Cu at the Σ = 9 (114)[1-10] symmetric tilt grain boundary in bcc W, substituting for W, 1.17 solute atoms per nm² by r2SCAN + Landauer transport (remark: this method missed its lab check on pure metals' clean boundaries; the functionals differ widely on the added resistance; may not be converged) => excess specific resistance relative to the clean boundary 0.050 fΩ m², resistance–area product (RA) 1.37 fΩ m², mean probability of electron backscattering at the interface 54.4 %, Landauer–Büttiker conductance per unit area 0.3970 ×10¹⁵ S/m²